DFT results

Ge1 Mg4 N8 Sn3 (P1); HSE; calculated band gap 2.7 eV
Mn1 Na1 O6 Si2 (C2/c), no spin; BLYP (remark: doubtful: it includes the strain energy of another functional's geometry); total energy relative to the ferromagnetically initialized calculation 1656 meV per Mn atom
Hg1 Se1 Te1 Zn1 (P3m1); Stillinger-Weber (force field); lowest Γ-point phonon frequency excluding acoustic modes (imaginary reported as negative) 22.04 cm^-1
MnSO4 (Cmcm), -3.6% biaxial strain in the (001) plane; r²SCAN; largest local spin magnetic moment μ_spin 4.197 μB; total energy per atom referenced to zero strain 13.69 meV/atom; mean in-plane stress (negative in compression) -5.112 GPa; vs experimental value: unstrained MnSO4 (orthorhombic, Cmcm): ordered moment 4.8 μB (for Mn, 4.2 K)